Computed values

According to r2SCAN meta-GGA, Sr2MgAu3Ga4 (P-4m2) has a density of states within about 0.4 eV of the Fermi level of 0.456 states/eV per atom. According to r2SCAN+SOC, a K substitutional on Ti in gamma-TiAl (site fraction 1/16) has a density of states within about 0.4 eV of the Fermi level of 0.816 states/eV per atom. At the rev-vdW-DF2 level, Sr2PtPd3Ga4 (P-4m2) shows a density of states within about 0.4 eV of the Fermi level of 0.512 states/eV per atom. At the HSE06 hybrid DFT level, a P substitutional on S (site 1 of 3) in In6Se3S5 (R3m) (site fraction 1/10) shows a density of states within about 0.4 eV of the Fermi level of 0.127 states/eV per atom. At the GGA-PBEsol level, Sn substituting for Bi in Pd3AuBi2Sb6 (R-3) (1 in 8) shows a density of states within about 0.4 eV of the Fermi level of 0.407 states/eV per atom. According to BEEF-vdW, neutral antisite Co on the Al sublattice in Mn2IrRhCo2Al2 (P-4m2) (32 atoms per supercell) has a density of states within about 0.4 eV of the Fermi level of 0.649 states/eV per atom, a spin polarisation near the Fermi level of 39.42 %, a net spin moment of the cell of 36.77 μB and a largest spin moment on one atom of 3.064 μB. According to r2SCAN meta-GGA, S substituting for P in Ba8Pd3P (R-3m) (1 in 4) has a density of states within about 0.4 eV of the Fermi level of 0.745 states/eV per atom. At the GGA-PBEsol level, an In substitutional on Al in ZrRhAl2 (P4/mmm) (site fraction 1/16) shows a density of states within about 0.4 eV of the Fermi level of 0.568 states/eV per atom. At the r2SCAN meta-GGA level, TaNb2Mo5 (Fmmm) shows a density of states within about 0.4 eV of the Fermi level of 0.568 states/eV per atom. According to GGA-PBEsol, a Sb substitutional on Ti in Ti2Rh (I4/mmm) (25% Sb doping) has a density of states within about 0.4 eV of the Fermi level of 0.754 states/eV per atom. According to HISS, a neutral missing Cu atom (site 5 of 6) in Pt2Cu3 (Pm) (30 atoms per supercell) has a density of states within about 0.4 eV of the Fermi level of 0.326 states/eV per atom. According to mBEEF, a Pb substitutional on Bi in Pd5BiSe (P4/mmm) (site fraction 1/4) (remark: doubtful: the average over energy may be far from the value at the Fermi level itself, and can even change the other way) has a density of states within about 0.4 eV of the Fermi level of 0.599 states/eV per atom.